Computed values

With PBEsol on HSE06 geometries, we obtain for a Si vacancy with added 2 H (charge 0; 3.0 Å into the 4H-SiC from the interface at the Si face (0001) of 4H-SiC; nearest its centre are H at 0.9 Å, H at 0.9 Å and C at 1.9 Å) in a stack of SiO2 on the polar faces of 4H-SiC (remark: atoms' shifts narrowly missed their lab check; one small model of the interface) an initial-state contribution to the defect-induced C 1s binding-energy shift of an atom 1.9 Å from the defect's center of -0.27 eV, an initial-state contribution to the defect-induced C 1s binding-energy shift of an atom 2.0 Å from the defect's center of -0.33 eV, an initial-state contribution to the defect-induced C 1s binding-energy shift of an atom 2.3 Å from the defect's center of 0.37 eV, an initial-state contribution to the defect-induced C 1s binding-energy shift of an atom 2.4 Å from the defect's center of 0.33 eV, an initial-state contribution to the defect-induced Si 2p binding-energy shift of an atom 2.8 Å from the defect's center of -0.07 eV and a defect-induced Si 2p XPS binding energy shift in the initial-state approximation, averaged over 3 atoms located 2.9 Å from the center of the defect of -0.07 eV.